Simulation summary

According to r2SCAN+rVV10, Mn2SnF6 (P-31m) has a net spin moment of 1.11 μB/atom.
At the r2SCAN meta-GGA level, a calcium-for-zirconium substitution (6-fold site) in Zr3AlC2 MAX phase (P6_3/mmc) (1 out of 18) shows a unit-cell edge length a of 3.349 Å, a cell parameter along the c axis of 20.05 Å, a mean dopant–neighbour distance over the 6 closest atoms of 2.509 Å and a change in cell volume per atom of 1.418 %.
According to r2SCAN+SOC, Cd2HgSSe2 (P3m1) (remark: doubtful: the gap is so narrow that the bands may be inverted) has a hole effective mass (harmonic mean over directions) of 0.096 m_0.
According to DFT (PBEsol), Cs2PbF2Cl2 (I4/mmm) has a hole effective mass (harmonic mean over directions) of 0.652 m_0, an isotropic shear modulus μ (Hill approximation) of 10.88 GPa, a Young's modulus (Voigt–Reuss–Hill average) of 28.37 GPa, a second-order elastic constant C11 of 58.06 GPa and a second-order elastic constant C12 of 20.37 GPa.
According to rev-vdW-DF2, a (010) thin film of Cu2SnS3 (thickness t ≈ 11 Å (ordered-cell indices), Te substitution at the outermost S sites) has a vacuum work function of 4.11 eV.
According to r2SCAN+SOC, the (11-20) surface of Mo2CSi (P-6m2) (5.9 Å film) has an electronic DOS in a window of about ±0.2 eV centered on the Fermi energy of 0.472 states/eV per atom.
At the DFT (PBEsol) level, MgYCo3Cu (R3m) shows a formation energy from the elements of -0.15 eV per atom.
At the HSE06 hybrid DFT level, an antimony-for-bismuth substitution in BaInBi4 (F-43m) (with 6.25% antimony) shows an electronic DOS in a window of about ±0.4 eV centered on the Fermi energy of 0.417 states/eV per atom.